First-principles data

La4PdAg3 (Pmm2) / SevenNet-l3i5 (machine-learned potential) / arithmetic mean of the Voigt and Reuss shear moduli 9.06 GPa / E_VRH 25.62 GPa / VRH Poisson's ratio 0.414 / longitudinal wave speed cL in a polycrystal 2.920 km/s / polycrystalline transverse sound velocity 1.118 km/s / θD from the mean sound velocity 124.0 K
W2ZrS5Te (P3m1) / GFN1-xTB (tight binding) (remark: doubtful: it relaxed to a cell whose proportions differ from the given one's by over 8%) / arithmetic mean of the Voigt and Reuss shear moduli 30.44 GPa / E_VRH 78.48 GPa / elastic stiffness coefficient c11 158.6 GPa / elastic stiffness coefficient c12 40.92 GPa / elastic stiffness coefficient c13 21.24 GPa
Fe5GaGe2 (I4/mmm) / GGA-PBEsol / arithmetic mean of the Voigt and Reuss shear moduli 118.4 GPa / E_VRH 303.2 GPa / elastic stiffness coefficient c11 350.1 GPa / elastic stiffness coefficient c12 172.9 GPa / elastic stiffness coefficient c13 169.2 GPa / elastic stiffness coefficient c33 351.3 GPa
Sr3Al2O6 (I4/mmm) / SevenNet-0 (machine-learned potential) / arithmetic mean of the Voigt and Reuss shear moduli 65.42 GPa / E_VRH 165.5 GPa / elastic stiffness coefficient c11 181.6 GPa / elastic stiffness coefficient c12 122.0 GPa / elastic stiffness coefficient c13 58.00 GPa / elastic stiffness coefficient c33 218.9 GPa
Sc4RuAg3 (P4/mmm) / PET-OMat-S (machine-learned potential) / arithmetic mean of the Voigt and Reuss shear moduli 35.75 GPa / E_VRH 94.64 GPa / elastic stiffness coefficient c11 136.2 GPa / elastic stiffness coefficient c12 67.56 GPa / elastic stiffness coefficient c13 71.79 GPa / elastic stiffness coefficient c33 112.7 GPa
Rb4BeAsP (P1) / PET-MAD-S 1.6 (machine-learned potential) / arithmetic mean of the Voigt and Reuss shear moduli 6.24 GPa / E_VRH 16.63 GPa / maximum phonon frequency at Γ (simulation cell) 838.2 cm⁻¹ / energy per atom referenced to the R3m atomic arrangement -0.057 meV atom⁻¹ / VRH Poisson's ratio 0.332 / longitudinal wave speed cL in a polycrystal 2.912 km/s
Mg2Cu3SbO6 (R-3c) / MACE-MPA-0+D3(BJ) (machine-learned potential) / arithmetic mean of the Voigt and Reuss shear moduli 42.99 GPa / E_VRH 113.6 GPa / elastic stiffness coefficient c11 154.9 GPa / elastic stiffness coefficient c12 46.41 GPa / elastic stiffness coefficient c13 67.23 GPa / elastic stiffness coefficient c33 361.2 GPa
Ta2Co3Al3 (P4mm) / MACE-MPA-0 (machine-learned potential) / arithmetic mean of the Voigt and Reuss shear moduli 81.94 GPa / E_VRH 210.3 GPa / elastic stiffness coefficient c11 242.3 GPa / elastic stiffness coefficient c12 135.1 GPa / elastic stiffness coefficient c13 125.0 GPa / elastic stiffness coefficient c33 207.9 GPa
Ti2NbN3 (Immm) / PET-MAD-S 1.6 (machine-learned potential) / arithmetic mean of the Voigt and Reuss shear moduli 130.6 GPa / E_VRH 336.5 GPa / VRH Poisson's ratio 0.288 / longitudinal wave speed cL in a polycrystal 8.265 km/s / polycrystalline transverse sound velocity 4.506 km/s / θD from the mean sound velocity 696.2 K
TiTa2Mo (P4/mmm) / EAM (force field) / arithmetic mean of the Voigt and Reuss shear moduli 66.71 GPa / E_VRH 177.7 GPa / energy difference ΔE with respect to the Immm phase 10.73 meV atom⁻¹ / VRH Poisson's ratio 0.332 / longitudinal wave speed cL in a polycrystal 4.667 km/s / polycrystalline transverse sound velocity 2.341 km/s
Pb4GeSe3Te2 (R-3m) / PET-OMat-S (machine-learned potential) / arithmetic mean of the Voigt and Reuss shear moduli 22.16 GPa / E_VRH 56.70 GPa / elastic stiffness coefficient c11 69.14 GPa / elastic stiffness coefficient c12 23.53 GPa / elastic stiffness coefficient c13 34.67 GPa / elastic stiffness coefficient c33 61.84 GPa
CrPt4RhP (P4/mmm) / PET-OMat-S (machine-learned potential) / arithmetic mean of the Voigt and Reuss shear moduli 74.53 GPa / E_VRH 198.0 GPa / elastic stiffness coefficient c11 278.9 GPa / elastic stiffness coefficient c12 182.0 GPa / elastic stiffness coefficient c13 134.3 GPa / elastic stiffness coefficient c33 278.3 GPa